DFT results

| Crystal | Method | Remark | Interfacial work of separation [J m⁻²] |
|---|---|---|---|
| Σ5 (430)/(100)[001] asymmetric tilt boundary in an fcc Rh bicrystal | DFT (PBEsol) | not checked against measurements | 4.06 |